compound, space group, functional, density of states within about 0.2 eV of the Fermi level [states/eV per atom], mean Fermi velocity [10⁵ m/s], Drude plasma energy (mean over directions) [eV], Drude plasma energy (in the basal plane) [eV], Drude plasma energy (along c) [eV], "resistivity times mean free path, ρλ (mean over directions) [10⁻¹⁶ Ω m²]"
AuZr, P4/nmm, DFT (r2SCAN), 0.505, 4.912, 4.488, 4.709, 4.009, 13.60